Simulation summary

Task: estimate the r2SCAN+rVV10 result for triclinic C23H22BrN3O3 (P1, no. 1).
Answer: shortest C–Br bond length 1.90 Å

Task: estimate the r2SCAN+U result for monoclinic O6PbPuSr2 (P2_1/c, no. 14).
Answer: shortest Pu–O bond length 2.05 Å, shortest Pb–O bond length 2.45 Å and shortest Sr–O bond length 2.48 Å